DFT results

compound & case & functional & remark & O 1s final-state shift vs. the substrate line [eV] \\
\hline
hydroxylated wurtzite ZnO(0001), with 5.6 bridging OH per nm² & surface O atom (bonded to H and 2 Zn; accepting an H bond from O; 0.1 Å above the adsorbate-free surface's top heavy atom) beside intact adsorbed SiH2I2, coverage 0.92 per nm² & r²SCAN ΔSCF on r²SCAN+rVV10 geometries & its lab check passed, but had no case like this; the slab has an unscreened polarization field; at best metastable, as a reacted form is lower; a bond of the surface opens & 1.05 \\